Simulation summary

| Compound | Space group | System | Functional | Remark | Result |
|---|---|---|---|---|---|
| Li2RbCs3P2 | Pm | uniaxial strain ∥ [100]: +3% | DFT (r2SCAN) | without LO-TO splitting | highest-frequency Γ mode without LO–TO splitting 504 cm^-1 |
| Lu2MgSiO6 | R-3 | - | MACE-MPA-0 (machine-learned potential) | - | bulk modulus 111 GPa |
| AlInBSb3 | Cm | - | DFT (r2SCAN) | - | volume 27.0 A^3/atom |
| CuCdSr4P2As2 | Pm | - | DFT (r2SCAN) | - | heat of formation -0.96 eV per atom |
| FeLaSi3 | Fmm2 | - | BEEF-vdW | - | volume 17.0 A^3/atom |
| PdAg5 | Cmmm | - | DFT (PBEsol) | - | volume 16.2 A^3/atom |
| Al4SeS3Cl4 | P1 | - | rMS-RPBEl | doubtful: it includes the strain energy of another functional's geometry | formation energy referenced to the C2/m phases of AlSCl and AlSeCl 1.077 meV atom⁻¹ |
| Al2In3P2As3 | R3m | under biaxial strain of -0.5% in the (0001) plane | hybrid DFT (HSE06) | without LO-TO splitting | highest-frequency Γ mode without LO–TO splitting 439 cm^-1 |
| Rb4HFBr2 | P2/m | - | DFT (r2SCAN) | - | static k value 6.4 |
| In3AlAs4 | R3m | +1.6% uniaxial strain along [11-20] | DFT (r2SCAN) | - | minimum optical phonon frequency ω_min at the Γ point (imaginary modes negative) 38.03 cm^-1 |
| HfPdPtAu | F222 | - | PET-OMAD-S (machine-learned potential) | - | volume 16.3 A^3/atom |
| AgYBaSSe2 | Cmcm | - | RS-DDH | - | computed energy gap 2.20 eV |
| Ba4AsBrCl4 | Cm | - | DFT (PBEsol) | - | ⟨ε_∞⟩ 4.024; n_avg (long-wavelength limit, mean over directions) 2.006 |
| Al2InNP2 | Imm2 | - | PET-MAD-S 1.6 (machine-learned potential) | - | volume 18.3 A^3/atom |
| Sn4CaS5 | Immm | - | DFT (PBEsol) | - | computed energy gap 0.00 eV |
| ScPtPdIn | Imm2 | - | DFT (LDA) | - | computed energy gap 0.00 eV |
| ZnCd4S3Se2 | R3m | - | DFT (PBEsol) | - | effective mass of electrons 0.09 mₑ |
| Al3Ni5 | Cmmm | (010) biaxial strain, ε_∥ = +3%, ε_⊥ = 0 | r2SCAN+rVV10 | - | average DOS within approximately ±0.2 eV of the Fermi level 0.481 states/eV per atom; E(ε) − E(0) 24.72 meV atom⁻¹; average in-plane stress (σ_xx + σ_yy)/2 (tensile > 0) 10.91 GPa |
| AlSc2N3 | P-3m1 | under biaxial strain of +2.4% in the (0001) plane | hybrid DFT (HSE06) | - | computed lowest direct bandgap 2.994 eV |
| HgMg3S2Se2 | Pmm2 | - | DFT (r2SCAN) | - | effective mass of electrons 0.23 mₑ |
| germanium monohydride (GeH) | R-3m | - | PBE0 | - | computed lowest direct bandgap 2.437 eV |
| Mn2CuMoO6 | R3 | - | DFT (PBEsol) | - | heat of formation -1.51 eV per atom |
| Sc2O2S | P-3m1 | - | DFT (r2SCAN) | - | reciprocal of the direction-averaged inverse hole effective mass 0.739 mₑ; G_VRH 79.91 GPa; isotropic Young's modulus in the Voigt–Reuss–Hill (VRH) scheme 203.5 GPa; c11 246.5 GPa; c12 104.8 GPa |
| HfSe2Br2 | P-1 | - | HSE06+D3(BJ) | - | reciprocal of the direction-averaged inverse hole effective mass 1.298 mₑ; highest Gamma-point phonon wavenumber of the calculated cell 329.0 cm^-1 |